Calculated properties

A15 Nb3Ga, Va_Nb^{0} defect, supercell size: 32 atoms by DFT-PBE => mean outward shift of the defect site's first shell of neighbours 0.006 Å, largest shift of a host atom 0.197 Å
rock-salt BaTe [Fm-3m], neutral H interstitial, 32-atom cell, Te-rich by DFT (LDA) => formation energy 1.32 eV
tetragonal InGaN2 [P-4m2, no. 115] by PET-MAD-S 1.6 (machine-learned potential) => elastic Debye temperature 478.9 K
chalcopyrite CuGaS2 [I-42d], (110) surface, 5.6 Å film by DFT-r2SCAN => electron affinity 4.42 eV
A15 V3Si [Pm-3n], Mn substituting for V, 1 in 24 by DFT-PBEsol => substitution energy -0.46 eV
Mg2SiGeN4 [Pc] by DFT-PBE => hole mass (harmonic mean over directions) 1.699 m_e, energy of mixing from MgGeN2 and MgSiN2 in the Pna21 structure 3.096 meV/atom
orthorhombic InGaS2 [Pmn21, no. 31], Va_In^{0} defect, 32-atom cell, μi = μi(pure element) by DFT-PBEsol => formation energy 3.19 eV
(100) orthorhombic MgCd4SSe4 surface [Imm2, no. 44], 8.5 Å thick by DFT-PBEsol => electron affinity 4.27 eV
Ti3MoN2 [Imm2], (010) surface, 8.3 Å film by DFT-PBEsol => surface energy 2.11 J/m²
(110) orthorhombic TiSiGe surface [F222, no. 22], 6.4 Å thick by DFT-PBE => mean distance to the nearest neighbour 2.482 Å, distance between the film's outermost nuclei 6.040 Å, shortest distance between two atoms 2.436 Å
monoclinic BiSb3Te6 [Pm, no. 6] by PET-OMat-S+D3(BJ) (machine-learned potential) => volume 32.5 Å³ per atom
TiPtSe2Te2 [P3m1] by PBE+D3(BJ) => lattice constant a 3.777 Å, lattice constant c 22.16 Å
orthorhombic PtSi by DFT-r2SCAN => density of states within about 0.4 eV of the Fermi level 0.228 states/eV per atom
SnGe3Se2S2 [Pm] by DFT-PBEsol => formation energy -0.28 eV per atom
hexagonal WHfS4 [P-6m2, no. 187], P_S defect (next to 3 Hf), 25% P substitution by DFT (LDA) => density of states within about 0.4 eV of the Fermi level 0.259 states/eV per atom
sillimanite (Al2SiO5), In_Al defect (4-fold site), 1 out of 8 by SevenNet-0 (machine-learned potential) => substitution energy 4.84 eV